Relaxed structures from a DFT study of interstitial O in MgZn3Se4 (P-43m)

They can include metastable forms and reference structures, such as a clean host or a free molecule. Learned potentials proposed many of the starting structures, and made any amorphous part.

A periodic cell (Mg6OSe24Zn18), relaxed in r2SCAN with forces of up to 0.15 eV/Å left:
49
Lattice="-5.7376 -5.7376 5.7376 -5.7376 5.7376 5.7376 -5.7376 0 -11.4751" pbc="T T T"
Se -7.235 1.465 -7.237
Zn -8.617 -2.896 -5.752
Zn -8.686 2.788 -5.783
Mg -5.833 0.038 -5.677
Se -10.034 -4.257 -4.269
Se -7.259 -1.479 -4.251
Se -10.062 1.442 -4.248
Zn -11.503 -2.858 -2.888
Zn -2.867 -0.009 -2.881
Zn -11.51 2.953 -2.937
Zn -8.651 -0.03 -2.85
Zn -5.667 2.829 -2.836
Se -12.975 1.573 -1.589
Se -7.22 -4.259 -1.483
Se -4.293 -1.455 -1.497
Se -7.245 1.484 -1.486
Se -10.051 -1.48 -1.441
Se -10.13 4.283 -1.377
Mg -11.38 0.246 -0.142
Zn -8.602 -2.863 -0.002
Mg -5.753 0.021 -0.032
Zn -8.583 2.934 -0.002
O -12.794 -0.16 1.018
Se -7.2 -1.452 1.441
Se -1.483 -1.402 1.384
Se -4.282 1.48 1.437
Se -9.995 -4.275 1.455
Se -9.925 1.541 1.47
Se -7.167 4.313 1.452
Se -13.248 -1.714 1.743
Zn -5.728 -2.85 2.838
Zn -8.579 0.019 2.843
Zn -2.89 -0.006 2.833
Zn -11.486 2.855 2.829
Zn -5.721 2.891 2.85
Zn -14.504 0.059 3.006
Se -7.215 -4.243 4.226
Se -9.992 -1.439 4.249
Se -7.197 1.495 4.246
Se -4.28 -1.456 4.26
Mg -5.734 -5.69 5.686
Zn -8.607 -2.868 5.716
Mg -11.468 0.032 5.706
Mg -5.761 0.004 5.713
Zn -8.614 2.89 5.698
Se -7.219 -1.46 7.179
Se -10.005 1.491 7.17
Zn -8.6 0.022 8.573
Se -9.994 -1.443 9.993

A periodic cell (Mg6OSe24Zn18, charge +1, atomic moments summing to 0.7 μB), relaxed in r2SCAN with forces of up to 0.21 eV/Å left:
49
Lattice="-5.7376 -5.7376 5.7376 -5.7376 5.7376 5.7376 -5.7376 0 -11.4751" pbc="T T T"
Se -7.199 1.422 -7.203
Se -9.998 4.233 -7.166
Zn -8.829 -2.714 -5.681
Mg -5.733 -0.033 -5.729
Zn -8.552 2.82 -5.729
Se -9.997 -4.318 -4.273
Se -7.216 -1.514 -4.298
Se -9.973 1.42 -4.263
Se -4.265 1.424 -4.258
Se -12.92 -1.517 -4.248
Zn -11.345 2.966 -3.026
Zn -2.873 -0.041 -2.87
Zn -11.457 -2.939 -2.84
Zn -8.566 -0.05 -2.845
Zn -5.706 2.777 -2.797
Se -13.254 1.779 -1.739
Se -9.943 -1.566 -1.492
Se -4.297 -1.48 -1.474
Se -9.999 4.236 -1.46
Se -7.197 1.402 -1.429
O -12.511 0.804 -0.547
Zn -8.584 -2.958 -0.005
Mg -5.732 -0.043 0.044
Zn -8.578 2.83 -0.006
Mg -11.218 -0.278 0.253
Se -7.236 -1.508 1.466
Se -1.519 -1.462 1.467
Se -9.936 1.475 1.532
Se -4.275 1.473 1.473
Se -7.2 4.251 1.47
Se -12.931 -1.604 1.556
Zn -5.813 -2.872 2.894
Zn -14.299 -0.045 2.858
Zn -8.563 -0.025 2.907
Zn -2.905 0.025 2.882
Zn -11.486 2.841 2.861
Zn -5.744 2.858 2.868
Se -4.389 -1.388 4.24
Se -7.22 -4.308 4.276
Se -9.975 -1.498 4.282
Se -12.918 1.419 4.256
Se -7.211 1.493 4.289
Zn -8.597 -2.903 5.736
Mg -11.473 -0.049 5.724
Zn -8.639 2.87 5.705
Mg -5.748 5.726 5.736
Mg -5.798 0.039 5.777
Se -10.047 1.49 7.214
Zn -8.786 -0.186 8.434

A periodic cell (Mg6OSe24Zn18, charge +1, atomic moments summing to 0.7 μB), relaxed in r2SCAN with forces of up to 0.17 eV/Å left:
49
Lattice="-5.7376 -5.7376 5.7376 -5.7376 5.7376 5.7376 -5.7376 0 -11.4751" pbc="T T T"
Se -7.169 -1.445 -9.961
Zn -8.593 -0.018 -8.564
Se -7.201 1.467 -7.189
Mg -11.459 -5.734 -5.707
Zn -8.609 -2.878 -5.736
Mg -11.447 -0.026 -5.693
Mg -5.736 -0.01 -5.733
Zn -8.582 2.854 -5.707
Se -10.004 -4.259 -4.258
Se -7.225 -1.455 -4.285
Se -12.932 -1.471 -4.236
Se -10.003 1.475 -4.25
Zn -5.786 -2.834 -2.878
Zn -14.313 -0.001 -2.852
Zn -8.628 -0.029 -2.866
Zn -5.739 2.862 -2.88
Zn -11.463 -2.877 -2.843
Zn -11.467 2.856 -2.841
Zn -3.07 0.108 -2.625
Se -7.241 -4.232 -1.511
Se -7.184 1.428 -1.491
Se -9.978 4.271 -1.456
Se -15.723 -1.461 -1.443
Se -10.005 -1.474 -1.439
Se -4.365 -1.496 -1.354
Se -12.928 1.467 -1.443
Zn -8.65 2.75 -0.111
Zn -8.603 -2.879 0.018
Mg -11.466 0 0.019
Mg -5.808 0.004 0.091
Se -10.005 -4.292 1.484
Se -12.934 -1.47 1.482
Se -7.236 -1.502 1.521
Se -10.004 1.48 1.517
Se -4.247 1.455 1.477
Se -7.507 3.953 1.809
Zn -14.342 -0.004 2.85
Zn -5.733 -2.897 2.874
Zn -8.637 -0.053 2.894
Zn -5.561 2.671 3.079
Se -7.196 -4.277 4.306
Se -10.016 -1.507 4.303
Se -4.276 -1.476 4.277
Se -7.238 1.437 4.319
Mg -11.321 0.209 5.601
Zn -8.567 -2.856 5.77
Zn -8.56 2.928 5.791
O -12.449 -0.327 7.039
Se -9.913 1.526 7.246

A periodic cell (Mg6OSe24Zn18, charge +1, atomic moments summing to 0.7 μB), relaxed in r2SCAN with forces of up to 0.40 eV/Å left:
49
Lattice="-5.7376 -5.7376 5.7376 -5.7376 5.7376 5.7376 -5.7376 0 -11.4751" pbc="T T T"
Se -7.217 -1.451 -9.979
Se -7.257 1.459 -7.201
Zn -8.658 -2.876 -5.712
Mg -5.789 0.002 -5.733
Zn -8.7 2.8 -5.735
Se -10.049 -4.297 -4.287
Se -7.234 -1.472 -4.253
Se -10.087 1.433 -4.252
Zn -11.534 -2.926 -2.91
Zn -8.675 -0.016 -2.874
Zn -2.9 0.061 -2.85
Zn -5.79 2.842 -2.899
Zn -11.503 2.854 -2.85
Zn -5.842 -2.697 -2.666
Se -7.257 -4.273 -1.474
Se -10.044 -1.545 -1.534
Se -13.07 1.505 -1.533
Se -7.25 1.45 -1.474
Se -4.272 -1.355 -1.374
Se -10.043 4.265 -1.441
Mg -11.801 -0.273 -0.263
Zn -8.469 3.003 -0.073
Zn -8.687 -2.898 -0.011
Mg -0.055 0.005 -0.013
Mg -5.798 0.065 0.065
O -10.869 0.908 0.82
Se -7.26 -1.483 1.448
Se -10.055 -4.28 1.469
Se -13.07 -1.561 1.494
Se -4.295 1.487 1.495
Se -7.192 4.347 1.51
Se -9.77 1.803 1.777
Zn -14.398 -0.008 2.848
Zn -5.767 -2.855 2.884
Zn -2.905 -0.009 2.885
Zn -5.729 2.899 2.872
Zn -8.489 -0.138 3.03
Se -7.244 -4.232 4.277
Se -10.082 -1.476 4.265
Se -4.316 -1.455 4.285
Se -7.244 1.533 4.283
Se -4.304 4.277 4.29
Zn -8.656 -2.868 5.745
Mg -5.8 -0.016 5.747
Mg -11.494 0.051 5.722
Zn -8.639 2.92 5.796
Se -7.269 -1.472 7.206
Se -10.06 1.508 7.194
Zn -8.693 -0.006 8.569

A periodic cell (Mg6OSe24Zn18, charge +1, net moment 1 μB), relaxed in HSE06 with forces of up to 0.17 eV/Å left:
49
Lattice="-5.7376 -5.7376 5.7376 -5.7376 5.7376 5.7376 -5.7376 0 -11.4751" pbc="T T T"
Se -7.294 1.45 -7.167
Zn -8.356 -2.594 -5.98
Mg -5.666 0.08 -5.782
Zn -8.652 2.907 -5.72
Se -9.267 -4.357 -4.364
Se -7.088 -1.403 -4.296
Se -9.99 1.454 -4.271
O -11.006 -4.273 -4.217
Zn -11.726 -2.87 -2.894
Zn -8.581 -0.012 -2.896
Zn -2.848 -0.037 -2.862
Zn -5.649 2.781 -2.864
Zn -11.436 2.859 -2.906
Se -10 -1.601 -1.628
Se -4.272 -1.466 -1.458
Se -12.869 1.44 -1.483
Se -7.189 1.446 -1.485
Se -9.985 4.244 -1.461
Se -15.828 -1.319 -1.29
Mg -11.357 -0.075 -0.081
Zn -8.584 -2.878 -0.039
Mg -5.718 0.022 0.021
Zn -8.553 2.841 0.015
Mg -0.224 0.134 0.184
Se -9.922 -4.291 1.446
Se -12.792 -1.57 1.41
Se -7.208 -1.466 1.433
Se -9.975 1.431 1.427
Se -1.542 -1.508 1.542
Se -4.299 1.523 1.516
Se -7.179 4.267 1.474
Zn -11.389 2.859 2.825
Zn -5.795 -2.882 2.858
Zn -8.585 -0.009 2.863
Zn -2.95 0.003 2.883
Zn -14.031 -0.318 3.049
Zn -5.734 2.935 2.959
Se -12.873 1.469 4.244
Se -7.269 -4.238 4.273
Se -10.024 -1.45 4.25
Se -4.354 -1.457 4.292
Se -7.217 1.477 4.281
Zn -8.668 -2.842 5.735
Zn -8.632 2.851 5.741
Mg -11.446 -0.005 5.763
Mg -5.788 0.029 5.784
Se -7.323 -1.399 7.213
Se -10.035 1.487 7.233
Zn -8.693 0.038 8.673

A periodic cell (Mg6OSe24Zn18), relaxed in HSE06 with forces of up to 0.19 eV/Å left:
49
Lattice="-5.7376 -5.7376 5.7376 -5.7376 5.7376 5.7376 -5.7376 0 -11.4751" pbc="T T T"
Se -7.229 -1.483 -9.969
Se -10.041 -1.467 -7.158
Se -7.293 1.463 -7.134
Zn -8.405 -2.722 -5.856
Mg -5.683 0.067 -5.77
Mg -11.507 0.006 -5.69
Zn -8.67 2.931 -5.729
Mg -11.582 -5.563 -5.562
Se -9.404 -4.558 -4.564
Se -7.096 -1.407 -4.277
Se -9.99 1.462 -4.272
O -11.147 -4.183 -4.197
Zn -11.695 -2.866 -2.87
Zn -8.586 -0.014 -2.897
Zn -2.831 -0.028 -2.869
Zn -5.683 2.814 -2.878
Zn -11.43 2.877 -2.901
Zn -14.429 0.027 -2.779
Se -9.991 -1.58 -1.591
Se -4.248 -1.473 -1.467
Se -7.192 1.449 -1.484
Se -12.85 1.451 -1.499
Se -9.973 4.285 -1.475
Mg -11.385 -0.067 -0.073
Zn -8.576 -2.874 -0.023
Mg -5.717 0.003 -0.006
Zn -8.58 2.858 -0.009
Se -12.84 -1.518 1.436
Se -7.203 -1.451 1.45
Se -9.987 1.441 1.432
Se -9.936 -4.282 1.457
Se -4.274 1.467 1.482
Se -7.184 4.246 1.465
Zn -11.419 2.855 2.846
Zn -5.765 -2.858 2.878
Zn -8.6 -0.004 2.87
Zn -2.897 -0.012 2.897
Zn -5.716 2.875 2.908
Zn -14.117 -0.118 2.996
Se -7.238 -4.245 4.259
Se -10.017 -1.469 4.26
Se -12.835 1.474 4.317
Se -7.206 1.457 4.277
Se -4.39 4.341 4.36
Zn -8.624 -2.856 5.743
Zn -8.596 2.86 5.749
Mg -11.42 -0.016 5.791
Se -7.317 -1.387 7.226
Se -10.014 1.5 7.242

A periodic cell (Mg6OSe24Zn18, charge -2), relaxed in HSE06:
49
Lattice="-5.7376 -5.7376 5.7376 -5.7376 5.7376 5.7376 -5.7376 0 -11.4751" pbc="T T T"
Se -7.244 1.449 -7.222
Se -9.943 -1.541 -7.141
Mg -5.711 0 -5.781
Mg -11.432 -0.067 -5.742
Zn -8.635 2.79 -5.729
Zn -8.309 -3.161 -5.429
Se -10.062 1.459 -4.259
Se -10.225 -4.205 -4.225
Se -7.246 -1.251 -4.229
Zn -11.446 2.96 -2.881
Zn -11.533 -2.767 -2.769
Zn -8.698 0.039 -2.764
Zn -2.911 -0.049 -2.833
Zn -5.748 2.786 -2.849
Se -12.944 1.497 -1.665
Se -4.338 -1.534 -1.534
Se -15.739 -1.448 -1.453
Se -9.941 4.352 -1.534
Se -7.2 1.458 -1.4
Se -7.266 -4.205 -1.259
Se -10.157 -1.327 -1.318
Mg -5.711 -0.057 -0.017
Zn -8.601 2.954 -0.033
Zn -8.705 -2.762 0.062
Mg -11.741 0.271 0.274
Se -1.498 -1.435 1.429
O -12.877 1.382 1.405
Se -10.006 -4.291 1.487
Se -12.957 -1.671 1.479
Se -7.184 -1.455 1.515
Se -9.805 1.497 1.484
Se -4.291 1.456 1.471
Se -7.173 4.289 1.499
Zn -14.074 0.292 2.591
Zn -11.779 2.582 2.577
Zn -5.701 -2.832 2.912
Zn -2.923 -0.05 2.893
Zn -8.538 0.028 2.909
Zn -5.736 2.87 2.893
Se -7.237 -4.261 4.242
Se -10.025 -1.454 4.26
Se -7.161 1.476 4.34
Mg -5.774 -5.705 5.723
Zn -8.637 -2.881 5.727
Mg -11.487 0.017 5.749
Zn -8.649 2.92 5.704
Se -7.252 -1.468 7.18
Se -10.033 1.495 7.185
Zn -8.631 0.024 8.549

A periodic cell (Mg6OSe24Zn18, charge -1, net moment 1 μB), relaxed in HSE06 with forces of up to 0.12 eV/Å left:
49
Lattice="-5.7376 -5.7376 5.7376 -5.7376 5.7376 5.7376 -5.7376 0 -11.4751" pbc="T T T"
Se -7.214 1.447 -7.253
Se -9.921 -1.541 -7.137
Mg -5.704 0.029 -5.779
Zn -8.638 2.785 -5.774
Zn -8.238 -3.083 -5.507
Se -10.042 -4.225 -4.253
Se -10.071 1.465 -4.294
Se -7.239 -1.234 -4.225
Se -4.286 1.452 -4.217
Zn -6.016 -3.001 -3.007
Zn -11.444 2.968 -2.911
Zn -11.47 -2.802 -2.811
Zn -2.922 -0.039 -2.811
Zn -8.723 0.063 -2.787
Zn -5.777 2.788 -2.815
Se -12.934 1.48 -1.673
Se -4.37 -1.532 -1.518
Se -9.961 4.375 -1.549
Se -7.256 1.462 -1.379
Se -10.135 -1.354 -1.346
Se -7.268 -4.206 -1.247
Mg -5.753 -0.048 0.003
Zn -8.673 2.97 -0.045
Zn -8.72 -2.772 0.091
Mg -11.732 0.174 0.172
Se -1.482 -1.424 1.41
O -12.684 1.411 1.412
Se -12.968 -1.661 1.468
Se -7.222 -1.446 1.536
Se -4.307 1.446 1.471
Se -9.933 1.488 1.499
Se -7.243 4.262 1.506
Zn -14.017 0.23 2.658
Zn -5.702 -2.829 2.928
Zn -2.916 -0.051 2.878
Zn -5.761 2.854 2.879
Zn -8.617 -0.016 2.954
Se -7.225 -4.268 4.261
Se -10.067 -1.476 4.307
Se -7.213 1.469 4.314
Mg -5.722 -5.703 5.719
Zn -8.632 -2.901 5.744
Mg -5.711 -0.063 5.698
Zn -8.656 2.913 5.71
Mg -11.514 0.003 5.796
Se -7.217 -1.487 7.173
Se -10.038 1.496 7.19
Zn -8.635 -0.004 8.532
Se -10.011 -1.465 9.997

A periodic cell (Mg6OSe24Zn18, charge +2, net moment 2 μB), relaxed in HSE06 with forces of up to 0.17 eV/Å left:
49
Lattice="-5.7376 -5.7376 5.7376 -5.7376 5.7376 5.7376 -5.7376 0 -11.4751" pbc="T T T"
Se -7.259 1.464 -7.207
Zn -8.701 -2.903 -5.768
Zn -8.679 2.842 -5.759
Mg -11.5 -0.03 -5.698
Mg -5.805 0.023 -5.742
Se -10.093 -4.264 -4.299
Se -7.309 -1.444 -4.31
Se -10.084 1.486 -4.277
Se -4.336 1.454 -4.28
Zn -11.554 -2.887 -2.893
Zn -8.742 0.007 -2.906
Zn -2.925 0.061 -2.879
Zn -11.567 2.84 -2.893
Zn -5.795 2.849 -2.932
Zn -6.183 -2.529 -2.53
Se -10.067 -1.494 -1.497
Se -4.297 -1.461 -1.45
Se -7.235 1.415 -1.511
Se -13.036 1.472 -1.498
Se -10.109 4.293 -1.503
Se -7.312 -4.32 -1.449
Zn -8.319 3.208 -0.391
Mg -11.675 -0.126 -0.126
Zn -8.727 -2.885 -0.002
Mg -5.774 0.037 0.044
Mg -0.062 -0.011 -0.017
O -10.614 1.042 0.989
Se -7.231 -1.515 1.424
Se -13.039 -1.504 1.475
Se -1.519 -1.461 1.46
Se -4.29 1.437 1.479
Se -7.234 4.274 1.489
Se -9.576 1.899 1.936
Zn -14.45 0.009 2.787
Zn -5.76 -2.895 2.889
Zn -2.899 -0.024 2.894
Zn -5.699 2.843 2.861
Zn -8.321 -0.381 3.211
Se -7.263 -4.271 4.263
Se -10.108 -1.517 4.3
Se -4.338 -1.462 4.265
Se -7.236 1.487 4.286
Se -4.33 4.268 4.269
Mg -11.492 0.043 5.747
Zn -8.645 -2.905 5.767
Zn -8.657 2.851 5.819
Se -7.271 -1.471 7.191
Se -10.06 1.456 7.22
Zn -8.665 -0.024 8.599

A periodic cell (Mg6OSe24Zn18, charge +1, net moment 1 μB), relaxed in DD-RSH-CAM with forces of up to 0.20 eV/Å left:
49
Lattice="-5.7376 -5.7376 5.7376 -5.7376 5.7376 5.7376 -5.7376 0 -11.4751" pbc="T T T"
Se -7.278 -1.5 -9.932
Se -7.287 1.438 -7.164
Zn -8.35 -2.589 -5.998
Mg -5.668 0.079 -5.777
Zn -8.65 2.906 -5.723
Se -9.279 -4.358 -4.368
Se -7.084 -1.402 -4.302
Se -9.994 1.445 -4.282
O -10.991 -4.285 -4.231
Zn -11.714 -2.896 -2.913
Zn -8.58 -0.015 -2.897
Zn -2.848 -0.037 -2.86
Zn -5.647 2.781 -2.866
Zn -11.434 2.855 -2.908
Se -10.009 -1.604 -1.631
Se -4.28 -1.458 -1.45
Se -12.855 1.431 -1.479
Se -7.185 1.442 -1.481
Se -9.996 4.252 -1.454
Se -15.838 -1.3 -1.269
Mg -11.354 -0.081 -0.085
Zn -8.581 -2.877 -0.043
Mg -5.719 0.027 0.022
Zn -8.556 2.842 0.018
Mg -0.234 0.141 0.191
Se -9.925 -4.296 1.438
Se -12.785 -1.563 1.401
Se -7.203 -1.457 1.424
Se -9.983 1.421 1.419
Se -4.308 1.524 1.513
Se -7.172 4.276 1.468
Zn -11.389 2.856 2.827
Zn -5.797 -2.882 2.854
Zn -8.582 -0.006 2.864
Zn -2.961 0.002 2.886
Zn -5.732 2.945 2.966
Zn -14.026 -0.321 3.059
Se -7.266 -4.24 4.282
Se -4.371 -1.454 4.301
Se -10.033 -1.437 4.254
Se -12.862 1.461 4.256
Se -7.209 1.476 4.289
Zn -8.674 -2.837 5.733
Zn -8.632 2.854 5.743
Mg -11.443 -0.001 5.767
Mg -5.793 0.028 5.788
Se -7.315 -1.4 7.211
Se -10.036 1.479 7.23
Zn -8.689 0.036 8.678

A periodic cell (Mg6OSe24Zn18), relaxed in DD-RSH-CAM with forces of up to 0.40 eV/Å left:
49
Lattice="-5.7376 -5.7376 5.7376 -5.7376 5.7376 5.7376 -5.7376 0 -11.4751" pbc="T T T"
Se -7.222 -1.474 -9.974
Se -10.052 -1.459 -7.151
Se -7.282 1.456 -7.129
Zn -8.408 -2.72 -5.855
Mg -5.682 0.068 -5.767
Mg -11.508 0.006 -5.689
Zn -8.67 2.933 -5.731
Mg -11.582 -5.562 -5.56
Se -9.418 -4.56 -4.566
Se -7.087 -1.399 -4.283
Se -9.996 1.453 -4.281
O -11.147 -4.19 -4.204
Zn -11.687 -2.875 -2.879
Zn -8.585 -0.014 -2.897
Zn -2.83 -0.029 -2.868
Zn -5.684 2.814 -2.879
Zn -11.43 2.875 -2.901
Zn -14.429 0.027 -2.774
Se -9.997 -1.576 -1.587
Se -4.256 -1.466 -1.459
Se -12.842 1.443 -1.489
Se -7.186 1.442 -1.475
Se -9.985 4.292 -1.468
Mg -11.383 -0.068 -0.075
Zn -8.575 -2.872 -0.023
Mg -5.717 0.003 -0.006
Zn -8.582 2.858 -0.009
Se -12.833 -1.509 1.426
Se -7.196 -1.443 1.442
Se -9.995 1.431 1.423
Se -9.94 -4.289 1.451
Se -4.282 1.46 1.474
Se -7.176 4.253 1.456
Zn -11.419 2.855 2.846
Zn -5.765 -2.857 2.877
Zn -8.601 -0.004 2.87
Zn -2.899 -0.01 2.899
Zn -5.718 2.873 2.908
Zn -14.119 -0.116 2.998
Se -7.23 -4.252 4.268
Se -10.025 -1.462 4.268
Se -7.199 1.448 4.284
Se -12.826 1.469 4.326
Se -4.403 4.348 4.367
Zn -8.623 -2.856 5.744
Zn -8.595 2.861 5.749
Mg -11.419 -0.015 5.793
Se -7.308 -1.381 7.222
Se -10.019 1.494 7.236

A periodic cell (Mg6OSe24Zn18, charge -1, net moment 1 μB), relaxed in DD-RSH-CAM with forces of up to 0.20 eV/Å left:
49
Lattice="-5.7376 -5.7376 5.7376 -5.7376 5.7376 5.7376 -5.7376 0 -11.4751" pbc="T T T"
Se -7.195 1.45 -7.249
Se -9.932 -1.536 -7.123
Mg -5.69 0.043 -5.781
Zn -8.639 2.787 -5.773
Mg -11.449 -5.706 -5.745
Zn -8.276 -3.018 -5.553
Se -10.022 -4.234 -4.263
Se -10.074 1.458 -4.297
Se -7.225 -1.222 -4.24
Zn -6.026 -2.984 -3.013
Zn -11.436 2.978 -2.917
Zn -11.451 -2.794 -2.808
Zn -2.911 -0.047 -2.819
Zn -8.719 0.066 -2.775
Zn -5.754 2.783 -2.803
Se -12.929 1.492 -1.669
Se -4.37 -1.521 -1.51
Se -9.961 4.381 -1.54
Se -7.242 1.455 -1.365
Se -7.25 -4.212 -1.258
Se -10.142 -1.336 -1.328
Mg -5.739 -0.049 0.005
Zn -8.677 2.958 -0.031
Zn -8.708 -2.758 0.084
Mg -11.776 0.175 0.174
Se -1.479 -1.415 1.404
O -12.793 1.4 1.39
Se -10.011 -4.284 1.508
Se -12.955 -1.672 1.474
Se -7.207 -1.432 1.531
Se -4.299 1.437 1.471
Se -10.002 1.487 1.482
Se -7.22 4.263 1.493
Zn -14.029 0.198 2.686
Zn -5.707 -2.838 2.925
Zn -2.908 -0.052 2.89
Zn -8.63 0.01 2.924
Zn -5.756 2.847 2.88
Se -7.208 -4.285 4.271
Se -10.055 -1.465 4.31
Se -7.201 1.453 4.316
Zn -8.623 -2.904 5.744
Mg -5.715 -0.062 5.711
Zn -8.651 2.906 5.705
Mg -11.502 -0.003 5.789
Se -7.207 -1.488 7.174
Se -10.042 1.485 7.188
Zn -8.632 -0.006 8.537
Se -10.013 -1.459 10.003

A periodic cell (Mg6OSe24Zn18, charge -2), relaxed in DD-RSH-CAM with forces of up to 0.27 eV/Å left:
49
Lattice="-5.7376 -5.7376 5.7376 -5.7376 5.7376 5.7376 -5.7376 0 -11.4751" pbc="T T T"
Se -7.235 1.442 -7.218
Se -9.936 -1.549 -7.118
Mg -5.708 0.001 -5.786
Mg -11.427 -0.073 -5.741
Zn -8.637 2.789 -5.731
Zn -8.305 -3.163 -5.424
Se -10.07 1.45 -4.264
Se -10.235 -4.211 -4.233
Se -7.238 -1.238 -4.238
Zn -11.441 2.968 -2.883
Zn -11.53 -2.762 -2.765
Zn -2.918 -0.055 -2.835
Zn -8.7 0.037 -2.76
Zn -5.746 2.785 -2.848
Se -12.935 1.496 -1.663
Se -4.361 -1.541 -1.539
Se -9.937 4.376 -1.54
Se -15.747 -1.44 -1.447
Se -7.193 1.45 -1.392
Se -10.175 -1.309 -1.3
Se -7.261 -4.211 -1.249
Mg -5.712 -0.062 -0.021
Zn -8.601 2.962 -0.039
Zn -8.708 -2.756 0.06
Mg -11.751 0.281 0.284
Se -1.496 -1.431 1.419
O -12.879 1.386 1.408
Se -10.011 -4.299 1.477
Se -12.952 -1.667 1.474
Se -7.173 -1.451 1.511
Se -4.298 1.443 1.465
Se -9.807 1.495 1.476
Se -7.165 4.295 1.493
Zn -14.07 0.298 2.586
Zn -11.785 2.58 2.572
Zn -5.696 -2.834 2.919
Zn -2.922 -0.056 2.898
Zn -8.538 0.028 2.911
Zn -5.736 2.867 2.893
Se -7.233 -4.272 4.245
Se -10.032 -1.447 4.269
Se -7.151 1.466 4.351
Mg -5.775 -5.705 5.723
Zn -8.637 -2.884 5.727
Mg -11.488 0.018 5.75
Zn -8.654 2.918 5.698
Se -7.245 -1.463 7.172
Se -10.039 1.489 7.178
Zn -8.63 0.024 8.55

A periodic cell (Mg6OSe24Zn18, charge -1, net moment 1 μB), relaxed in DD-RSH-CAM:
49
Lattice="-5.7376 -5.7376 5.7376 -5.7376 5.7376 5.7376 -5.7376 0 -11.4751" pbc="T T T"
Se -7.191 1.446 -7.256
Se -9.926 -1.534 -7.13
Mg -5.695 0.041 -5.776
Zn -8.632 2.785 -5.783
Mg -11.432 -5.696 -5.747
Zn -8.273 -3.008 -5.578
Se -10.001 -4.232 -4.265
Se -10.073 1.454 -4.312
Se -7.226 -1.228 -4.236
Se -4.285 1.451 -4.217
Zn -6.01 -2.97 -2.978
Zn -11.43 2.974 -2.933
Zn -11.445 -2.81 -2.827
Zn -2.912 -0.048 -2.814
Zn -8.725 0.064 -2.784
Zn -5.77 2.786 -2.802
Se -12.921 1.492 -1.683
Se -4.372 -1.515 -1.494
Se -9.962 4.377 -1.539
Se -7.252 1.451 -1.365
Se -10.142 -1.345 -1.336
Se -7.257 -4.211 -1.245
Mg -5.759 -0.046 0.016
Zn -8.686 2.941 -0.017
Zn -8.714 -2.764 0.095
Mg -11.776 0.165 0.163
Se -1.47 -1.409 1.395
O -12.735 1.403 1.396
Se -12.964 -1.666 1.47
Se -7.218 -1.433 1.543
Se -4.306 1.437 1.471
Se -10.009 1.49 1.486
Se -7.228 4.258 1.498
Zn -14.052 0.171 2.723
Zn -5.712 -2.84 2.927
Zn -2.901 -0.051 2.879
Zn -8.648 0.021 2.921
Zn -5.762 2.847 2.883
Se -7.209 -4.284 4.275
Se -10.066 -1.468 4.312
Se -7.208 1.454 4.315
Zn -8.631 -2.902 5.741
Mg -5.719 -0.065 5.702
Zn -8.648 2.904 5.714
Mg -11.51 -0.005 5.798
Se -7.203 -1.493 7.168
Se -10.044 1.485 7.19
Zn -8.624 -0.008 8.529
Se -10.005 -1.46 9.997

A periodic cell (Mg6OSe24Zn18, charge +2, net moment 2 μB), relaxed in DD-RSH-CAM with forces of up to 0.19 eV/Å left:
49
Lattice="-5.7376 -5.7376 5.7376 -5.7376 5.7376 5.7376 -5.7376 0 -11.4751" pbc="T T T"
Se -7.252 1.461 -7.201
Zn -8.707 -2.901 -5.772
Zn -8.675 2.85 -5.759
Mg -11.501 -0.021 -5.701
Mg -5.807 0.024 -5.743
Se -10.107 -4.267 -4.307
Se -7.303 -1.439 -4.325
Se -4.342 1.44 -4.287
Se -10.09 1.484 -4.289
Zn -11.556 -2.879 -2.891
Zn -8.744 0.006 -2.913
Zn -2.923 0.054 -2.878
Zn -11.57 2.839 -2.893
Zn -5.798 2.841 -2.934
Zn -6.199 -2.53 -2.528
Se -10.075 -1.479 -1.485
Se -7.228 1.395 -1.504
Se -13.024 1.462 -1.483
Se -10.122 4.298 -1.496
Se -7.305 -4.338 -1.441
Se -4.306 -1.462 -1.448
Zn -8.313 3.21 -0.408
Mg -11.653 -0.103 -0.102
Zn -8.731 -2.892 -0.007
Mg -5.764 0.033 0.042
Mg -0.066 -0.008 -0.018
O -10.598 1.055 1.006
Se -7.226 -1.511 1.406
Se -13.027 -1.488 1.47
Se -1.512 -1.453 1.452
Se -4.297 1.431 1.475
Se -7.229 4.274 1.481
Se -9.572 1.898 1.939
Zn -14.46 0.01 2.785
Zn -5.76 -2.895 2.882
Zn -2.897 -0.024 2.894
Zn -5.701 2.844 2.863
Zn -8.313 -0.407 3.22
Se -7.257 -4.275 4.267
Se -10.125 -1.513 4.306
Se -4.349 -1.452 4.269
Se -7.236 1.479 4.287
Se -4.338 4.277 4.278
Zn -8.648 -2.905 5.768
Mg -11.492 0.04 5.757
Zn -8.657 2.852 5.816
Se -7.265 -1.46 7.181
Se -10.062 1.449 7.215
Zn -8.662 -0.025 8.604
